Simulation summary

crystal, case, theory, remark, result
"single Li atom on S-deficient freestanding monolayer 1H-MoS₂, two neighbouring S atoms removed from the top surface", transition-state structure for through-plane migration across the sheet, r2SCAN+rVV10, -, height above the sheet's mid-plane 0.54 Å; Bader charge of Li 0.85 e; Hirshfeld moment of Li 0.02 μB; net spin moment 1 μB; shortest Li-S distance 2.31 Å; shortest Li-Mo distance 2.52 Å
"single Ru atom on Se-deficient freestanding monolayer 1H-WSe₂, two neighbouring Se atoms removed from the top surface", adsorbed state for incidence from below, r2SCAN+rVV10, this method missed its lab check, height above the sheet's mid-plane -2.79 Å
single Nb atom on free-standing monolayer 1H-MoS₂ with one S of the top layer substituted by O, adsorbed from above, r2SCAN+rVV10, this method missed its lab check, height above the sheet's mid-plane 2.18 Å
"single Sn atom on S-deficient freestanding monolayer 1H-NbS₂, one S atom removed from the top surface", adsorbed state for incidence from below, rev-vdW-DF2, the same calculation in r2SCAN+rVV10 missed its lab check, height above the sheet's mid-plane -3.22 Å
"single Ga atom on S-deficient freestanding monolayer 1H-TaS₂, one S atom removed from the top surface", adsorbed state for incidence from below, rev-vdW-DF2, the same calculation in r2SCAN+rVV10 missed its lab check, height above the sheet's mid-plane -3.40 Å
one Fe atom on free-standing monolayer 1T-PtSe2 with one Se vacancy in the upper face, where it lands from above, r2SCAN+rVV10, this method missed its lab check, height above the sheet's mid-plane 1.10 Å
Li single atom + V_Se(top) in free-standing InSe monolayer, transition-state structure for through-plane migration across the sheet, r2SCAN+rVV10, -, height above the sheet's mid-plane 1.47 Å; Bader charge of Li 0.87 e; Hirshfeld moment of Li 0.01 μB; net spin moment 1 μB; shortest Li-Se distance 2.50 Å; shortest Li-In distance 2.61 Å
"single Bi atom on Te-deficient freestanding monolayer 1H-MoTe₂, one Te atom removed from the top surface", adsorbed state for incidence from below, r2SCAN+rVV10, this method missed its lab check, height above the sheet's mid-plane -4.58 Å
one cobalt atom on an unsupported 1T-phase ZrS₂ monolayer with one sulfur vacancy on the upper side, adsorbed state for incidence from below, r2SCAN+rVV10, this method missed its lab check, height above the sheet's mid-plane -1.36 Å
single Ru atom on free-standing monolayer 1H-MoTe₂ with one Te of the top layer substituted by O, adsorbed from above, r2SCAN+rVV10, this method missed its lab check, height above the sheet's mid-plane 1.16 Å
one Nb atom on free-standing monolayer 1T-HfSe2 with one Se vacancy in the upper face, where it lands from above, r2SCAN+rVV10, this method missed its lab check, height above the sheet's mid-plane 2.14 Å
one Zn atom on free-standing monolayer 1H-WSe2 with one Se vacancy in the upper face, at the transition state for passing through, r2SCAN+rVV10, -, height above the sheet's mid-plane -0.52 Å; Bader charge of Zn 0.33 e; Hirshfeld moment of Zn 0.07 μB; net spin moment 0 μB; shortest Zn-Se distance 2.29 Å; shortest Zn-W distance 2.45 Å
"single Zr atom on S-deficient freestanding monolayer 1H-NbS₂, one S atom removed from the top surface", transition-state structure for through-plane migration across the sheet, rev-vdW-DF2, -, height above the sheet's mid-plane 2.31 Å; Bader charge of Zr 1.72 e; Hirshfeld moment of Zr 0.00 μB; net spin moment 0 μB; shortest Zr-S distance 2.43 Å; shortest Zr-Nb distance 2.91 Å
Na adatom on free-standing single-layer hexagonal BN with an SW defect, adsorbed from above, r2SCAN+rVV10, this method missed its lab check; the atom heals the defect, height above the sheet's mid-plane 3.62 Å
"one Rh atom on a suspended 1H-MoS₂ monolayer having a single upper-face S vacancy, with 2% biaxial tensile strain", adsorbed from above, r2SCAN+rVV10, this method missed its lab check, height above the sheet's mid-plane 1.79 Å
Cr single atom + V_S(top) in free-standing GaS monolayer, adsorbed from above, r2SCAN+rVV10, this method missed its lab check, height above the sheet's mid-plane 2.73 Å
one K atom on free-standing monolayer 1H-MoTe2 with one Te vacancy in the upper face, where it lands from below, r2SCAN+rVV10, this method missed its lab check, height above the sheet's mid-plane -4.49 Å
In single atom + 21.8° 5/7 tilt GB (N-N bonds) in free-standing h-BN monolayer, transition-state structure for through-plane migration across the sheet, r2SCAN+rVV10, -, height above the sheet's mid-plane 0.11 Å; Bader charge of In 1.63 e; Hirshfeld moment of In 0.04 μB; net spin moment 1 μB; shortest In-N distance 1.97 Å; shortest In-B distance 2.39 Å
one In atom on free-standing monolayer 1T-SnS2 with one S vacancy in the upper face, where it lands from below, r2SCAN+rVV10, this method missed its lab check, height above the sheet's mid-plane -3.67 Å
one nickel atom on an unsupported 1T-phase SnS₂ monolayer with one sulfur vacancy on the upper side, transition-state structure for through-plane migration across the sheet, r2SCAN+rVV10, -, height above the sheet's mid-plane 0.51 Å; Bader charge of Ni -0.05 e; Hirshfeld moment of Ni 0.00 μB; net spin moment 0 μB; shortest Ni-S distance 2.36 Å; shortest Ni-Sn distance 2.40 Å
"single Ir atom on S-deficient freestanding monolayer 1H-TaS₂, one S atom removed from the top surface", adsorbed from above, rev-vdW-DF2, the same calculation in r2SCAN+rVV10 missed its lab check, height above the sheet's mid-plane 1.57 Å
single Al atom on free-standing monolayer 1H-WSe₂ with one Se of the top layer substituted by O, transition-state structure for through-plane migration across the sheet, r2SCAN+rVV10, -, height above the sheet's mid-plane -0.77 Å; Bader charge of Al 2.11 e; Hirshfeld moment of Al 0.08 μB; net spin moment 1 μB; shortest Al-Se distance 2.23 Å; shortest Al-W distance 2.45 Å
single Fe atom on free-standing monolayer 1H-MoSe₂ with one Se of the top layer substituted by O, adsorbed state for incidence from below, r2SCAN+rVV10, this method missed its lab check, height above the sheet's mid-plane -2.60 Å
"Sr adatom on free-standing 1H-MoS₂ monolayer with a MoS_3 vacancy cut from the upper face, one Mo removed with three of its S neighbours", adsorbed state for incidence from below, r2SCAN+rVV10, this method missed its lab check, height above the sheet's mid-plane -2.86 Å
Co single atom + V_S(top) in free-standing GaS monolayer, transition-state structure for through-plane migration across the sheet, r2SCAN+rVV10, -, height above the sheet's mid-plane -1.47 Å; Bader charge of Co 0.30 e; Hirshfeld moment of Co 1.16 μB; net spin moment 1 μB; shortest Co-Ga distance 2.29 Å; shortest Co-S distance 2.30 Å
Na single atom + V_S(top) in free-standing GaS monolayer, adsorbed from above, r2SCAN+rVV10, this method missed its lab check, height above the sheet's mid-plane 4.02 Å
one Ni atom on free-standing monolayer 1H-WS2 with one S vacancy in the upper face, where it lands from below, r2SCAN+rVV10, this method missed its lab check, height above the sheet's mid-plane -2.50 Å
single Co atom on free-standing monolayer 1H-MoTe₂ with one Te of the top layer substituted by O, adsorbed state for incidence from below, r2SCAN+rVV10, this method missed its lab check, height above the sheet's mid-plane -2.74 Å
one Cr atom on free-standing monolayer 1H-WSe2 with two neighbouring Se vacancies in the upper face, at the transition state for passing through, r2SCAN+rVV10, -, height above the sheet's mid-plane -1.95 Å; Bader charge of Cr 0.88 e; Hirshfeld moment of Cr 2.62 μB; net spin moment 2 μB; shortest Cr-Se distance 2.25 Å; shortest Cr-W distance 2.32 Å
"one Ru atom on a suspended 1H-MoS₂ monolayer having a single upper-face S vacancy, with 6% biaxial tensile strain", transition-state structure for through-plane migration across the sheet, r2SCAN+rVV10, -, height above the sheet's mid-plane -0.11 Å; Bader charge of Ru 0.28 e; Hirshfeld moment of Ru 0.06 μB; net spin moment 2 μB; shortest Ru-S distance 2.18 Å; shortest Ru-Mo distance 2.48 Å
one cobalt atom on an unsupported 1T-phase HfSe₂ monolayer with one selenium vacancy on the upper side, adsorbed state for incidence from below, r2SCAN+rVV10, this method missed its lab check, height above the sheet's mid-plane -1.13 Å
one hafnium atom on an unsupported 1T-phase PtS₂ monolayer with one sulfur vacancy on the upper side, transition-state structure for through-plane migration across the sheet, r2SCAN+rVV10, -, height above the sheet's mid-plane -2.25 Å; Bader charge of Hf 1.72 e; Hirshfeld moment of Hf 0.47 μB; net spin moment 2 μB; shortest Hf-S distance 2.33 Å; shortest Hf-Pt distance 2.93 Å